Simulation summary

Formula  Case  Method  Remark  Result
hydroxyl-covered α-Al2O3(0001) surface bearing 15.3 bridging OH groups nm⁻²  reaction O-H* + O-Si(SiCl3)Cl2* → (O)2Si(SiCl3)Cl* + HCl (later ligand exchange; following O-H* + Si2Cl6 → O-Si(SiCl3)Cl2* + HCl; the grafted Si is bonded to one O and two OH of the surface; SiCl3 = trichlorosilyl), periodic surface cell, 1.37 nm²  rev-vdW-DF2//r2SCAN+rVV10  r2SCAN+rVV10 missed its lab check on barriers; a lower path may exist; other bonds change too; the products lie above the transition state; the saddle covers only part of the step  activation barrier 0.37 eV; overall barrier (largest rise from any state to a later one, desorption included) 0.88 eV
H–Si(110) (every top-layer Si singly H-terminated)  reaction Si-H* + AsH3 → Si-AsH2* + H2, simulation cell cross-section 1.25 nm²  ωB97M-V//r2SCAN+rVV10  r2SCAN+rVV10 missed its lab check on barriers  activation barrier (from the adsorbed state) 2.46 eV; transition-state energy (relative to the separated reactants) 2.27 eV
bare TiN(100)  reaction BuCN → C5H8N* + H* (by C-H scission, on the surface's metal atoms; BuCN = pentanenitrile), 1.16 nm² cell  r2SCAN+rVV10  this method missed its lab check on barriers  activation barrier (from the adsorbed state) 1.35 eV; transition-state energy (relative to the separated reactants) 0.30 eV
(10-14) surface of CoCl2  ligand transfer Cl* + Zn(C2H5)2 → C2H5* + ZnCl(C2H5), which hands C2H5 to a top Co atom (originally bonded to 5 Cl), 1.49 nm^2 surface supercell  r2SCAN+rVV10  this method missed its lab check on barriers; a lower path may exist; a spin crossing wasn't calculated  activation barrier (from the adsorbed state) 0.82 eV; transition-state energy (relative to the separated reactants) -0.07 eV
α-cristobalite SiO2(101) surface with a coverage of 4.9 F/nm²  etch step (*O)2SiF2 + ClF3(g) → (*O)SiF3 + *OClF2 (ClF3 breaking the Si-O back bond; once the site has reacted with 1 HF), supercell cross-section 1.63 nm²  rev-vdW-DF2//r2SCAN+rVV10  r2SCAN+rVV10 missed its lab check on barriers; a lower path may exist  activation barrier (from the adsorbed state) 0.77 eV; transition-state energy (relative to the separated reactants) 0.51 eV; overall barrier (largest rise from any state to a later one) 0.77 eV
a-HfO2 with a surface OH coverage of 6.7 per nm²  reaction O-H* + BuCN → O-(BuCN·H)* (BuCN = pentanenitrile), simulation cell cross-section 1.19 nm²  optB88-vdW//r2SCAN+rVV10  r2SCAN+rVV10 missed its lab check on barriers; one patch of a glass that a learned potential made  activation barrier (from the adsorbed state) 1.45 eV; transition-state energy (relative to the separated reactants) 0.25 eV
amorphous Si3N4 with 4.3 NH2 and 4.3 NH per nm², carrying the product of N-H* + Ru(EtCp)2 → N-Ru(EtCp)* + EtCpH  reaction Ru(EtCp)* + H2 → RuH* + EtCpH, simulation cell cross-section 1.16 nm²  ωB97M-V//r2SCAN+rVV10  not checked against measurements; its edge-sharing tetrahedra may be unusually reactive; one patch of a glass that a learned potential made; the precursor's own reaction is doubtful; the slab has a lower form  activation barrier (from the adsorbed state) 1.00 eV; transition-state energy (relative to the separated reactants) 0.86 eV; reaction energy (from the separated reactants to the separated products) 3.14 eV; reaction energy (from the separated reactants to the separated products, with the surface annealed) 2.52 eV
clean (110) surface of tungsten  reaction SiMe2Cl2 → SiC2H6* + Cl* + Cl* (SiMe2Cl2 = dichlorodimethylsilane), simulation cell cross-section 1.13 nm²  optB88-vdW//r2SCAN+rVV10  r2SCAN+rVV10 missed its lab check on barriers  activation barrier (from the adsorbed state) 0.43 eV; transition-state energy (relative to the separated reactants) -0.29 eV
amorphous SiOCN containing 11 atomic percent hydrogen (modeled as Si40O40N18C10H14)  reaction Si-N + NH3 → Si-NH2 + H-N of one molecule with one Si-N bond, attack on one representative Si center with 1 O, 2 N and 1 C neighbors, breaking its 1.77 Å bond to the N that bridges 3 Si at 107° and 122° to that bond  r2SCAN+rVV10  barely checked against measurements; the glass is a bond-switching model; other bonds change too; probably about 0.2 eV too low, to judge by coupled cluster on molecules; includes the molecule's move from another atom, where it may react more easily; leaves out any barrier to the bond's final parting  activation barrier (from the molecule's lowest state beside the bond) 1.99 eV
ScF3(100) at its fivefold site  ligand transfer F* + Si(CH3)4 → CH3* + SiF(CH3)3, which hands CH3 to a top Sc atom (originally bonded to 5 F), 1.62 nm² cell  HSE06-D3(BJ)//r2SCAN+rVV10  r2SCAN+rVV10 missed its lab check on barriers  activation barrier (from the adsorbed state) 1.97 eV; transition-state energy (relative to the separated reactants) 1.09 eV; reverse barrier (from the adsorbed products) 0.98 eV
bare tetragonal SrTiO3(001), TiO2-ended  etch step *Ti + *OH + HCl(g) → *Ti-Cl + H2O(g) (HCl turning OH into H2O, with its Cl going to Ti; once the site has reacted with 1 HCl), 1.21 nm² cell  r2SCAN+rVV10  not checked against measurements; a barrierless path may exist; the barrier may be largely the molecule's release from another site  activation barrier (from the adsorbed state) 0.41 eV; transition-state energy (relative to the separated reactants) -0.51 eV; reverse barrier (from the adsorbed products) 0.49 eV
otherwise hydrogen-terminated 4H-SiC(000-1) surface with steps one bilayer high  reaction C2H4(g) → C2H4* (addition to dangling bonds; one C atom bonds to each site) at an atom of a step's edge and a top atom bonded to it (bare Si and bare C), periodic surface cell, 2.62 nm²  ωB97M-V//r2SCAN+rVV10  r2SCAN+rVV10 missed its lab check on barriers  activation barrier (from the adsorbed state) 0.17 eV; transition-state energy (relative to the separated reactants) -0.25 eV; reverse barrier 2.29 eV; overall barrier (largest rise from any state to a later one) 0.17 eV
clean (110) surface of InAs  reaction N (adatom) + As (top layer) → N (top layer) + As (adatom) (an adatom's exchange into the top layer), periodic surface cell, 1.57 nm²  r2SCAN+rVV10  not checked against measurements  activation barrier (from an intermediate) 1.06 eV; reverse barrier (from an intermediate) 1.15 eV
AlN(0001) fully covered by NH2 and NH3 in a 3:1 ratio, one per top Al site  reaction N-H* + Ru(cymene)(chd) → N-Ru(chd)(cymene·H)* (Ru(cymene)(chd) = (1,3-cyclohexadiene)(p-cymene)ruthenium), simulation cell cross-section 1.00 nm²  optB88-vdW//r2SCAN+rVV10  r2SCAN+rVV10 missed its lab check on barriers; a lower path may exist; crowded by its periodic images; the polar slab has an unscreened field  activation barrier (from the adsorbed state) 2.51 eV; transition-state energy (relative to the separated reactants) 1.38 eV
H/Ge(110)  reaction SnCl4(g) + H* → SnCl3* + HCl(g) (exchange with a surface group; the two bonds swap partners) at a surface Ge atom, periodic surface cell, 1.36 nm²  rev-vdW-DF2//r2SCAN+rVV10  not checked against measurements  activation barrier (from the adsorbed state) 1.36 eV; transition-state energy (relative to the separated reactants) 1.04 eV; reverse barrier (from the adsorbed products) 1.70 eV; overall barrier (largest rise from any state to a later one, desorption included) 1.36 eV
amorphous SiCN:H dielectric whose H atomic fraction is 39% (represented by Si36N22C28H54)  reaction Si-C + HF → Si-F + H-C of one molecule with one Si-C bond, at the bond with the lowest-energy activated complex found  PBE0-D3(BJ) on r2SCAN+rVV10 geometries  barely checked against measurements; the glass is a bond-switching model; probably about 0.2 eV too low, to judge by coupled cluster on molecules  activation barrier (from the molecule's lowest state beside the bond) 0.64 eV
otherwise H-terminated Si(001)-(2×1)  reaction Ge2H5* → GeH* + GeH4(g) (elimination from an adsorbed fragment; the group's GeH3 leaves with one of its own H atoms) at the two atoms of one dimer (Ge-Ge2H5 and Ge-H), periodic surface cell, 2.36 nm²  ωB97M-V//r2SCAN+rVV10  not checked against measurements; the saddle covers only part of the step  activation barrier (from the start of the path) 1.61 eV; reverse barrier (from an intermediate) 0.26 eV; overall barrier (largest rise from any state to a later one, desorption included) 1.71 eV
(100) surface of HfF4  ligand transfer F* + SiHCl(CH3)2 → Cl* + SiHF(CH3)2, which hands Cl to a top Hf atom (originally bonded to 6 F), 1.52 nm^2 surface supercell  r2SCAN+rVV10  this method missed its lab check on barriers  activation barrier (from the adsorbed state) 0.85 eV; transition-state energy (relative to the separated reactants) -0.17 eV; reverse barrier (from the adsorbed products) 0.88 eV; overall barrier (largest rise from any state to a later one, desorption included) 0.90 eV
a-TiO2 with a surface OH coverage of 4.1 per nm²  reaction O-H* + hexyne → O-(hexyne·H)* (hexyne = 3-hexyne), simulation cell cross-section 1.46 nm²  HSE06-D3(BJ)//r2SCAN+rVV10  r2SCAN+rVV10 missed its lab check on barriers; one patch of a glass that a learned potential made; the saddle may be that of another motion  activation barrier (from the adsorbed state) 1.17 eV; transition-state energy (relative to the separated reactants) 0.09 eV
BPSG with an atomic ratio B:P:Si = 3:2:14 (modeled as Si28B6P4O75)  reaction P=O + H2O → P(OH)-OH of one molecule with one P=O bond, at one 1.45 Å bond chosen for a low-energy saddle point, where the P under attack has 4 O neighbours and the O of the double bond has 1 P  r2SCAN+rVV10  barely checked against measurements; the glass is a bond-switching model; other bonds change too; probably about 0.2 eV too low, to judge by coupled cluster on molecules; the highest of 2 saddles; includes the molecule's move from another atom, where it may react more easily; a higher saddle may lie on the way  activation barrier (from the molecule's lowest state beside the bond) 0.66 eV
clean (111) surface of copper  reaction Et2S → C4H9S* + H* (by C-H scission; Et2S = diethyl sulfide), simulation cell cross-section 0.88 nm²  RPBE//r2SCAN+rVV10  r2SCAN+rVV10 missed its lab check on barriers  activation barrier (from the adsorbed state) 1.66 eV; transition-state energy (relative to the separated reactants) 1.83 eV
clean (110) surface of molybdenum  reaction [CH3O3S]* + MoCl5 → Cl* + [CH3O3S]MoCl4* at a full inhibitor layer of methanesulfonic acid (bound by MeSO3H → CH3SO3* + ½ H2; 5.9 per nm²), simulation cell cross-section 1.54 nm²  r2SCAN+rVV10  not checked against measurements; from a constrained structure, not a true saddle; includes a rearrangement of the surface; the adsorbed precursor is ionized, so this holds only at about one per cell; the top may be a constrained point on the way into the layer  activation barrier (from the adsorbed state) 1.01 eV